DFT results

formula & symmetry & system & functional & result \\
\hline
CuZnAl4 & I41/amd & - & GGA-PBEsol & min. optical phonon freq. at Γ (imag. as negative) 132.1 1/cm; basal-plane ρ_e-ph at 300 K 7.104 μΩ·cm; phonon contribution to the c-axis resistivity at 300 K 6.646 μΩ·cm; EPC constant λ 0.301; electron mean free path (EMFP) at 300 K 18.99 nm \\
Ta2Zr3VN6 (tantalum zirconium vanadium nitride) & P-6m2, No. 187 & - & PET-OMat-S (machine-learned potential) & min. optical phonon freq. at Γ (imag. as negative) 48.72 1/cm \\
Zr2InSn intermetallic & P4/mmm, No. 123 & - & HSE06 hybrid DFT & min. optical phonon freq. at Γ (imag. as negative) 87.07 1/cm \\
Cu2ZnHfS4 (copper zinc hafnium sulfide) & I-42m, No. 121 & - & GGA-PBEsol & min. optical phonon freq. at Γ (imag. as negative) 60.15 1/cm \\
Zr2RuRh intermetallic & Fm-3m, No. 225 & - & SG4 & min. optical phonon freq. at Γ (imag. as negative) 141.2 1/cm \\
Zr4AgAl3 & I4/mmm & - & HSE06 hybrid DFT & min. optical phonon freq. at Γ (imag. as negative) 103.9 1/cm \\
Nb2CrMn & Fm-3m & +2% uniaxial strain along [001] & HISS & min. optical phonon freq. at Γ (imag. as negative) 225.9 1/cm \\
Al2Ga2PSb3 & Cm, No. 8 & - & GGA-PBEsol & min. optical phonon freq. at Γ (imag. as negative) 46.22 1/cm \\
solid hydrogen peroxide (HO) & P41212 & at 2 GPa & HSE06+D3 & min. optical phonon freq. at Γ (imag. as negative) 104.5 1/cm \\
LiYTe2 (lithium yttrium telluride) & I41/amd, No. 141 & - & r2SCAN+D3(BJ)-ATM & min. optical phonon freq. at Γ (imag. as negative) 52.91 1/cm \\
gadolinium hexaboride (GdB6) & Pm-3m, No. 221 & - & r2SCAN meta-GGA & min. optical phonon freq. at Γ (imag. as negative) 130.9 1/cm \\
dolomite-type B2BaO6Sn & - & (0001)-plane biaxial strain: -1.5% & GGA-PBEsol & min. optical phonon freq. at Γ (imag. as negative) 87.66 1/cm; direction-averaged optical dielectric constant 3.294; isotropically averaged refractive index n(λ → ∞) 1.815; optical anisotropy Δn (n_e − n_o) -0.102 \\